Computed values

a dielectric-dependent hybrid+SOC run on KTa0.25Sb0.75O3/KNbO3, coherently strained to (001)-oriented SrTiO3 finished: barrier height for holes going from the first layer to the second layer = -0.551 eV, calculated energy gap of the first layer = 3.58 eV, calculated energy gap of the second layer = 2.98 eV
HSE06+SOC run on MgS/SiGe (Ge content 87.5%), coherently strained to (110)-oriented GaAs finished: barrier height for holes going from the first layer to the second layer = -3.23 eV, calculated energy gap of the first layer = 4.53 eV, calculated energy gap of the second layer = 0.764 eV
a dielectric-dependent hybrid+SOC run on KTa0.25Sb0.75O3/KTa0.5Sb0.5O3 on KTa0.75Sb0.25O3(001) finished: barrier height for holes going from the first layer to the second layer = 0.0694 eV, calculated energy gap of the first layer = 3.03 eV, calculated energy gap of the second layer = 5.00 eV
HSE06+SOC run on GaPSb (Sb content 37.5%)/GaAs, coherently strained to (110)-oriented GaP0.625Sb0.375 finished: barrier height for holes going from the first layer to the second layer = 0.202 eV, calculated energy gap of the second layer = 1.19 eV
a dielectric-dependent hybrid+SOC run on PbHfO3/Sr0.5Pb0.5HfO3 on PbHfO3(001) finished: barrier height for holes going from the first layer to the second layer = -0.0252 eV, calculated energy gap of the first layer = 3.48 eV, calculated energy gap of the second layer = 4.30 eV
a dielectric-dependent hybrid+SOC run on Y0.5Bi0.5InO3/Ba0.5Pb0.5TiO3 on KTaO3(001) finished: barrier height for holes going from the first layer to the second layer = -0.104 eV, calculated energy gap of the first layer = 4.19 eV, calculated energy gap of the second layer = 2.58 eV
HSE06+SOC run on Al0.1875Ga0.8125N/In0.1875Al0.6875Ga0.125N on Al0.1875Ga0.8125N(0001) (remark: this method failed a lab check: barrier for holes) finished: barrier height for holes going from the first layer to the second layer = 0.189 eV
a dielectric-dependent hybrid+SOC run on β-Ga2O3/β-AlIn0.25Ga0.75O3, coherently strained to (−201)-oriented β-AlIn0.25Ga0.75O3 (remark: this method failed a lab check: barrier for holes) finished: barrier height for holes going from the first layer to the second layer = 0.0245 eV
HSE06+SOC run on ZnO/Mg0.0625Cd0.25Zn0.6875O on ZnO(0001) (remark: this method failed a lab check: barrier for holes) finished: barrier height for holes going from the first layer to the second layer = -0.0428 eV
HSE06+SOC run on Ge/Si0.5625Ge0.3125Sn0.125, coherently strained to (001)-oriented Ge finished: barrier height for holes going from the first layer to the second layer = 0.283 eV, calculated energy gap of the first layer = 0.716 eV, calculated energy gap of the second layer = 0.767 eV
a dielectric-dependent hybrid+SOC run on β-Ga2O3/β-AlIn0.5Ga0.5O3 on β-Ga2O3(−201) (remark: this method failed a lab check: barrier for holes) finished: barrier height for holes going from the first layer to the second layer = -0.217 eV
HSE06+SOC run on In0.4375Al0.3125Ga0.25P/Ge, coherently strained to (110)-oriented Ge finished: barrier height for holes going from the first layer to the second layer = -1.19 eV, calculated energy gap of the first layer = 2.18 eV, calculated energy gap of the second layer = 0.716 eV